DFT results

With r²SCAN on HSE06 geometries, we obtain for the (Si_C–Al_Si) defect complex in 4H-SiC (4H polytype, charge 0, spin 1/2, on the quasi-cubic site of C and the quasi-cubic site of Si, about C3v symmetry, nucleus: C with 4 Si at 1.87 to 1.89 Å, 5.86 Å from the atom with the most spin, mean of 6 alike) (remark: in a test radical the isotropic part was over 25% off the all-electron value) an isotropic ¹³C hyperfine coupling constant of 2.51 MHz and a ¹³C anisotropic hyperfine parameter b (A∥ = a + 2b) of 0.60 MHz.

With HSE06, we obtain for the (C_i–Be_C) defect complex in cubic diamond (C) (charge -1, spin 1/2, about C1 symmetry, nucleus: C with 4 C at 1.44 to 1.57 Å, 2.26 Å from the atom with the most spin) (remark: this charge is never the stable one) an isotropic ¹³C hyperfine coupling constant of 68.1 MHz, a ¹³C anisotropic hyperfine parameter b (A∥ = a + 2b) of 5.58 MHz, a site spin magnetisation (Voronoi-cell integration) of 0.043 electrons, a PAW-sphere s spin population of the atom of 0.010 electrons and an atomic p spin population ρ_p (PAW sphere) of 0.027 electrons.